Simulation summary

r2SCAN+rVV10 gives tricarbonyl(trimethylenemethane)ruthenium adsorbed on a full inhibitor layer of acetylacetone (enol) (bound by Hacac → C5H7O2* + ½ H2; 2.5 per nm²), less one molecule per cell, on bare Ru(0001) (1.57 nm² cell) (remark: it binds more strongly between the inhibitors) a shortest H–Ru distance between the molecule and the surface (H in the molecule, Ru in the surface) of 2.66 angstrom, a vertical distance of the precursor's Ru above the undisturbed layer's highest heavy atom of 2.5 angstrom and a net molecular charge in the adsorbed state (Bader partitioning) of -0.03 e.